## ScInN2 in R-3m, -4.5% uniaxial strain along [0001]
HSE03 results
remark: doubtful: it includes the strain energy of another functional's geometry
energy relative to the unstrained cell: 31.76 meV/atom